Simulation summary

Within r2SCAN, a nitrogen dopant on an oxygen site complexed with a lithium interstitial defect in α-quartz silica in P3221, trigonal (total magnetic moment 1 μB for q = +1 and 0 μB for q = 0) (remark: this method missed its lab check) is found to have a transition level ε(0/+1) measured from the VBM of 1.52 eV and a transition level ε(0/+1) measured down from the CBM of 5.08 eV.
A strontium dopant on a hafnium site in baddeleyite-type hafnium oxide (charge -1, spin 1/2, about C1 symmetry, nucleus: Sr with 7 O at 2.28 to 2.48 Å, part of the defect, 2.38 Å from the atom with the most spin) was studied in HSE06 (remark: this charge is never the stable one), where its f-projected spin magnetization within the atom's PAW sphere equals 0.002 electrons.
The reaction F(g) → F(surface) on F adsorbed on clean Rh(111), coverage 12.1 nm⁻² (simulation cell with a 0.75 nm² cross-section parallel to the surface) was studied in rev-vdW-DF2//r²SCAN+rVV10 (remark: r2SCAN+rVV10 missed its lab check; a rebuilt layer, which a real surface needn't reach; r2SCAN+rVV10's magnetism here may be an artefact), where its mean ΔE_rxn from zero up to this coverage equals -3.49 eV.
Within PBEsol on HSE06 geometries, an yttrium dopant on an aluminum site complexed with the oxygen vacancy in alpha-alumina in R-3c, rhombohedral (charge +1, spin 1/2, about C1 symmetry, nucleus: Al with 5 O at 1.79 to 1.98 Å, 2.94 Å from the atom with the most spin) is found to have a ²⁷Al quadrupolar coupling constant of 4.18 MHz and a Voronoi spin population of the atom of 0.131 electrons.
anatase TiO2 with 1 Zn for Ti and 2 F for O in 16 formula units (lowest arrangement found, stress-free, space group P-4m2) was studied in DD-PBE0 on r²SCAN+rVV10 geometries (remark: not checked against measurements), where its calculated bandgap equals 3.5 eV.
Within r²SCAN with semicore states, an O atom (bonded to 2 In and 1 Zn at 1.98 to 2.15 Å) in amorphous InZnO_x (In/Zn = 5/1) (defect-free, melt-quenched sample 3) (remark: such values missed their lab check; a learned potential made the glass) is found to have an oxygen-17 quadrupolar coupling C_Q of 2.76 MHz.
Within HSE06, Be on Ga's site next to a vacancy of Ga in wurtzite GaN in P63mc (net spin 3 μB at charge -1 and 2 μB at charge -2, in a metastable form at charge -2) (remark: the spin is unsure; other motions may carry the capture; the carrier moves to other atoms on the way, and a lower barrier may exist; such barriers missed their lab check, and real ones can be far lower) is found to have a Marcus activation energy for electron capture by the defect in charge state -1 of 0.47 eV.
Within r²SCAN+rVV10, initially bare anatase TiO2(001), after adsorbing 7.0 HF per nm² (1.28 nm² cell) (remark: a rebuilt layer, which a real surface needn't reach; the starting surface has a lower form) is found to have a mean Bader charge of added F bonded to 2 Ti of -0.74 e and a mean F-Ti bond distance for added F coordinated to 2 Ti of 1.972 Å.
the dissociation of adsorbed CH3CH2OH into adsorbed CH2CH2OH and H on C6H6-precovered Mo(110) (1.7 C6H6 per nm²) (1.75 nm² of surface per periodic cell) was studied in rev-vdW-DF2 (remark: not checked against measurements), where its reaction energy with each species adsorbed separately equals -0.52 eV.
Within r²SCAN+rVV10, one H2O molecule in borosilicate glass (Si30B8O72 model, Si:B = 15:4) (guest stationary in the most stable position of one cell, its centre 2.04 Å from the nearest atom of the empty glass, nearest guest–host pair O–B at 1.63 Å) (remark: the glass is a bond-switching model) is found to have a 7th highest harmonic normal-mode frequency of the gas species with the glass network fixed of 450 cm⁻¹, a 8th highest harmonic normal-mode frequency of the gas species with the glass network fixed of 300 cm⁻¹ and a 9th highest harmonic normal-mode frequency of the gas species with the glass network fixed of 280 cm⁻¹.